{"compound": "ScNbAs", "space_group": "P4/nmm, No. 129", "method": "r²SCAN", "formation energy per atom [eV per atom]": -0.97}
{"compound": "Ti4C2AsP", "space_group": "P-6m2, No. 187", "method": "r²SCAN", "cell volume per atom [Å3/atom]": 12.9}
{"compound": "CaRh4Sb12", "space_group": "Im-3, No. 204", "method": "r²SCAN", "max. NQR freq. (Sb) [MHz]": 52.8}
{"compound": "Nb2VGe6", "space_group": "C222", "method": "r²SCAN", "per-atom electron population of the occupied Nb(4d) states": 4.5, "occupied Nb 4d band center relative to the Fermi level [eV]": -2.66, "per-atom electron population of the occupied V(3d) states": 4.0, "occupied V 3d band center relative to the Fermi level [eV]": -1.73, "per-atom electron population of the occupied Ge(4s) states": 1.3, "occupied Ge 4s band center relative to the Fermi level [eV]": -8.82}